r²SCAN+rVV10//rev-vdW-DF2 predicts that CH3CHOH adsorbed on CO-precovered Rh(111) with 9.9 CO per nm² (1.01 nm² cell) (remark: the same calculation in rev-vdW-DF2 missed its lab check on clean surfaces; includes a transfer of charge that depends on the cell, and is probably overstated; the slab's lower magnetic state isn't used) has a formation energy E_f with respect to gaseous CH4, H2O and H2 of 1.35 eV.
HSE06 hybrid DFT predicts that interstitial O in non-crystalline In-Ga oxide of metal ratio In:Ga = 3:1 (at a site where it rests at charge 0 as a peroxide ion, with O bonded to In at 2.16 Å, In at 2.25 Å, In at 2.45 Å, and O bonded to Ga at 2.01 Å, In at 2.10 Å, Fermi level at the conduction band minimum, against ½O2) (remark: a learned potential made the glass; not checked against measurements, and a related check on crystals missed; one site in one model) has an E^f (q = 0) of 0.72 eV and an E^f (q = -2) of -0.28 eV.
HISS predicts that a Ga vacancy near the interface of Al2O3 on GaN(0001) (1.6 Å into the GaN from interface 2, the N face, (000-1), of GaN against Al2O3, at a site bonded to 4 N, Fermi level at the VBM of GaN, against α-Ga) (remark: one site in one model; the defect moves or rebonds away from this site; not converged with the cell's size; a hybrid's energy for a metal is a doubtful reference; not checked against measurements) has a defect formation energy E_f for q = +4 of 2.01 eV.
rev-vdW-DF2 predicts that surface-bound SiH2I on silicon-terminated Mo5Si3(110) (remark: this method missed its lab check) has a formation energy E_f with respect to gaseous SiH4, HI and H2 of -2.30 eV.